With optB88-vdW, we obtain for RbNa2AuO2 [Pnnm] (remark: doubtful: it includes the strain energy of another functional's geometry) a formation energy of -1.29 eV per atom.